r2SCAN predicts that a two-dimensional crystal of Sn2PtS6 has an electron affinity χ of 4.90 eV.